monoclinic hafnium dioxide, lithium interstitial defect, spin-polarized, total moment 1 μB at charge state 0 and 0 μB at charge state -1 | HISS + one-dimensional multiphonon theory with HSE06 coupling (remark: one charge is never the lowest (negative U); near or past the s-wave limit, so it only shows fast capture; such values missed their lab check badly, and real capture can be far faster) | direct non-radiative multiphonon capture cross-section for electrons at 300 K, defect initially in charge state 0 3.1e-15 cm²
wurtzite gallium mononitride, substitutional tungsten impurity at the gallium site, spin-polarized, total moment 0 μB at charge state +3 and 1 μB at charge state +2 | r2SCAN + one-dimensional multiphonon theory with HSE06 coupling (remark: from an extrapolated curve; other routes probably dominate; depends on where the coupling is taken; such values missed their lab check badly, and real capture can be far faster) | direct non-radiative multiphonon capture cross-section for electrons at 300 K, defect initially in charge state +3 2.3e-17 cm²
4H-carborundum, silicon vacancy defect paired with a carbon vacancy defect, on a hexagonal Si lattice site and a quasi-cubic C lattice site, total spin moment 1 μB in the +1 charge state and 2 μB in the 0 charge state | HISS + one-dimensional multiphonon theory with HSE06 coupling (remark: the spin is unsure; may be a broken-symmetry spin state; other routes probably dominate; such values missed their lab check badly, and real capture can be far faster) | direct NMP hole capture cross section, 300 K, charge state 0 7.8e-22 cm²
c-elemental silicon, substitutional selenium impurity, spin-polarized, total moment 1 μB at charge state +1 and 0 μB at charge state 0 | r2SCAN + one-dimensional multiphonon theory with HSE06 coupling (remark: from an extrapolated curve; other routes probably dominate; such values missed their lab check badly, and real capture can be far faster) | direct non-radiative multiphonon capture cross-section for electrons at 300 K, defect initially in charge state +1 3.4e-16 cm²
indium gallium zinc oxide in P2/m, substitutional selenium impurity at the oxygen site, cation-ordered structure, O site coordinated by 1 Ga + 3 In, average distance 2.15 Å, total magnetic moment 1 μB for q = +1 and 0 μB for q = 0, metastable configuration for q = +1 | HSE06 + one-dimensional multiphonon theory (remark: one charge is never the lowest (negative U); the carrier changes its orbital on the way; other routes probably dominate; depends on where the coupling is taken; such values missed their lab check badly, and real capture can be far faster) | direct non-radiative multiphonon capture cross-section for electrons at 300 K, defect initially in charge state +1 5.6e-22 cm² | direct non-radiative multiphonon capture cross-section for electrons at 150 K, defect initially in charge state +1 4.4e-23 cm² | direct non-radiative multiphonon capture cross-section for electrons at 450 K, defect initially in charge state +1 3.1e-21 cm² | Cn (300 K, direct multiphonon capture, defect charge q = +1 before capture) 1.3e-14 cm³/s | local Arrhenius activation energy of the electron-capture cross-section σn at about 300 K, trap charge +1 before capture 0.11 eV
beta-Si3N4 in P63/m, Si on N's site next to a vacancy of N, on the N site with 3 Si neighbours at a mean 1.73 Å and the N site with 3 Si neighbours at a mean 1.74 Å, net spin 1 μB at charge +3 and 0 μB at charge +2 | HSE06 + one-dimensional multiphonon theory (remark: the pair isn't bound at some charges; the repulsion is overstated; such values missed their lab check badly, and real capture can be far faster) | direct NMP hole capture cross section, 300 K, charge state +2 7.4e-24 cm² | direct NMP hole capture cross section, 450 K, charge state +2 1.2e-22 cm² | direct multiphonon hole capture coefficient at 300 K for the defect in charge state +2 8.6e-17 cm³/s | activation energy of the hole capture cross section near 300 K for charge state +2 0.19 eV